DFT results

At the DFT-PBEsol level, neutral In on the Ga site (In_Ga) in AsGaInN in R3m, no. 160 (28-atom cell) shows a D(E) averaged from about 0.4 eV below to about 0.4 eV above EF of 0.302 states/eV per atom. According to MACE-MPA-0 (machine-learned potential), O4TaY in P21, no. 4 has a compression modulus of 157 GPa. At the DFT (LDA) level, Fe2PdPt in Pmmm, no. 47 (remark: doubtful: it includes the strain energy of another functional's geometry) shows an E_f of -0.09 eV per atom. At the PET-OMat-S (machine-learned potential) level, MoS16Ti6Zr in Immm, no. 71 shows an E_f of -1.10 eV per atom.